| formula | space group | system | theory | remark | energy of substitution [eV] |
|---|---|---|---|---|---|
| Sc2SiS | Cmcm | Ge substituting for Si, 1 in 8 | r²SCAN | - | 0.00 |
| hafnium zirconium niobium sulfide Hf2ZrNb2S10 | P3m1 | substitutional vanadium impurity at the niobium site (site 1 of 2), 1 in every 6 substituted | rVV10 | - | 0.53 |
| Zr4C2SbS | P-6m2 | Sc_Zr defect (site 1 of 2), 1 in every 16 substituted | r²SCAN | - | -0.12 |
| ordered Sn0.375Si0.125Ge0.5 | Pmm2 | In_Sn defect (next to 2 Ge and 2 Sn), 1 in every 12 substituted | HSE | - | 0.16 |
| ordered LaZn2Ga0.5Al1.5 | C222 | Y_La defect, 1 in every 6 substituted | r2SCAN+SOC | doubtful: it includes the strain energy of another functional's geometry | 0.35 |
| gallium aluminum arsenide Ga2AlAs3 | I-4m2 | Si_Ga defect, -1.2% (001) epitaxial strain, dopant fraction 1/10 | DFT-LDA | doubtful: it includes the strain energy of another functional's geometry | 1.42 |
| NbPtSi | Pnma | Zn substituting for Pt, 1 in 8 | SevenNet-0 (machine-learned potential) | - | 1.42 |
| hexagonal lithium cadmium borate | - | Sb_Cd defect, 1 in every 6 substituted | GGA-PBEsol | - | 2.37 |
| Ti-Co-Al compound Ti2Co3Al3 | P4mm | Zn_Al defect (12-fold site), 1 in every 12 substituted | r²SCAN | - | 0.41 |
| Au-Cu compound Au4Cu | I4/mmm | Pd_Au defect (next to 8 Au and 4 Cu), 1 in every 20 substituted | PET-OMAD-S (machine-learned potential) | - | -0.32 |
| Ti-Rh compound TiRh3 | Pm-3m | Fe_Ti defect, 1 in every 8 substituted | PET-OMat-S (machine-learned potential) | - | 2.66 |
| titanium cobalt silicide TiCoSi | P-62m | Bi_Co defect, 1 in every 9 substituted | HSE | - | 3.51 |
| Ti6Ge2Si | P31m | Sb_Si defect, 1 in every 6 substituted | DFT-LDA | doubtful: it includes the strain energy of another functional's geometry | 1.35 |
| Mn5Si3-type Y5Si3 | - | Cu_Si defect, 1 in every 12 substituted | GGA-PBEsol | - | 2.14 |
| Pt2Cu2Al | R-3m | Fe substituting for Pt, 1 in 14 | MACE-MPA-0 (machine-learned potential) | - | 0.10 |
| barium copper oxide BaCu2O2 | I4_1/amd | Re_Cu defect, 1 in every 12 substituted | SevenNet-l3i5 (machine-learned potential) | - | 2.72 |
| zinc bromide | I-42d | Cd_Zn defect, 1 in every 10 substituted | PET-OMat-S+D3(BJ) (machine-learned potential) | - | 0.16 |
| diplatinum silicide | P31m | Li_Si defect (9-fold site), 1 in every 9 substituted | WC | doubtful: it includes the strain energy of another functional's geometry | 1.23 |
| Ti-In compound Ti2In5 | P4/mbm | Ta_Ti defect, 1 in every 8 substituted | PET-OMat-S (machine-learned potential) | - | 0.77 |
| Hf2Ge | I4/mcm | V substituting for Ge, 1 in 8 | PET-OMAD-S (machine-learned potential) | - | 3.01 |
| Mo-Co compound Mo3Co | Pm-3n | Ni_Co defect, 1 in every 8 substituted | PET-OMat-S (machine-learned potential) | - | -0.13 |
| Sr-Pd-In compound Sr2Pd2In3 | C2/m | Cd_In defect (4-fold site), 1 in every 12 substituted | r2SCAN+SOC | doubtful: it includes the strain energy of another functional's geometry | 0.38 |
| Ca2AlGeAs | P-1 | P_As defect, 1 in every 6 substituted | HSE | - | 0.03 |
| La-Y-Pd-Al compound LaYPd4Al2 | P-6m2 | Cd_Al defect, 1 in every 8 substituted | OFR2 | doubtful: it includes the strain energy of another functional's geometry | 0.89 |